At the r2SCAN+rVV10 on rescaled r2SCAN geometries level, Cl trapped at a vacancy of C in HfC in No. 225 (remark: not checked against measurements) shows a common logarithm of the vacancy content per matrix atom that puts half of the Cl in Cl–vacancy complexes at 100 °C of -72.6, a common logarithm of the vacancy content per matrix atom that puts half of the Cl in Cl–vacancy complexes at 400 °C of -39.7 and a common logarithm of the vacancy content per matrix atom that puts half of the Cl in Cl–vacancy complexes at 800 °C of -24.4.